DFT results

formula & space group & method & interband contribution to ε2 at 3 eV & interband contribution to ε2 at 5 eV \\
\hline
Ge4 Rh2 Y3 & C2/m & r2SCAN & 13 & 8.9 \\